Calculated properties

PBEsol gives ZnP₂ (#33) an effective mass of electrons of 0.49 m_0.
r2SCAN predicts that InBi3Ta4O16 (P1) (remark: doubtful: the cell and its end members may not have kept one structure) has a ΔH_mix relative to BiTaO₄ (P1̄) and InTaO₄ (P1̄) of 13.96 meV/atom.
BEEF-vdW predicts that HfTaSe₂Te₂ (#10) has a ΔE_f of -0.8 eV atom⁻¹.
r2SCAN gives KGaGeS4 (I-4) (remark: without LO-TO splitting) an ω_max(Γ) of 392 cm-1.
HSEsol+SOC predicts that B3GaAlSb5 (R3m) (remark: doubtful: the gap is so narrow that the bands may be crossed or inverted) has a theoretical minimum direct band gap of 0.220 eV.
PBEsol predicts that InGa₂Al₃As₄BiSb (#8) has a ΔE_f of -0.2 eV atom⁻¹.
PET-OMAD-S (machine-learned potential) gives Sc2PdRh (P4/mmm) a C44 of 53.02 GPa, a ν_VRH of 0.356, a polycrystalline longitudinal elastic wave velocity v_l of 4.901 km s⁻¹, a polycrystalline transverse sound velocity of 2.314 km s⁻¹ and a Θ_D (elastic) of 303.0 K.
PET-OMAD-S (machine-learned potential) predicts that K₂PtC₂ (#164) has a ΔE_f of 0.0 eV atom⁻¹.
r2SCAN gives FrTl₂NbSe₃S (#8) a mean clamped-ion dielectric constant of 5.620 and a mean long-wavelength refractive index of 2.371.
SCAN+rVV10 predicts that TaMoAs₂ (#44) (-2% biaxial strain in the (100) plane) has a DOS within ~0.2 eV of E_F of 0.332 states/eV per atom, an average Fermi velocity of 5.151 10⁵ m/s, a strain energy E_s of 13.65 meV/atom and a mean in-plane stress (negative in compression) of -6.592 GPa.
PBEsol gives Ga₂AlBP₄ (#38) (-3% uniaxial strain along [010]) (remark: doubtful) a mean clamped-ion dielectric constant of 10.52 and a mean long-wavelength refractive index of 3.243.
LDA gives TiNbCN (#99) a theoretical VBM–CBM gap of 0.0 eV.
PET-MAD-S 1.6 (machine-learned potential) predicts that La₆Cd₃In (#25) has a lowest q = 0 optical phonon frequency ν_opt (minus sign if imaginary) of 24.56 cm-1.
PBEsol predicts that MgRuPd₂ (#123) has a lowest q = 0 optical phonon frequency ν_opt (minus sign if imaginary) of 125.2 cm-1.
AM05 gives LaPdSb (F-43m) a C44 of 30.99 GPa, a ν_VRH of 0.311, a polycrystalline longitudinal elastic wave velocity v_l of 4.138 km s⁻¹, a polycrystalline transverse sound velocity of 2.168 km s⁻¹ and a Θ_D (elastic) of 244.8 K.
HSE06 gives La₆N₂Se₃S (#5) a DOS within ~0.4 eV of E_F of 0.343 states/eV per atom.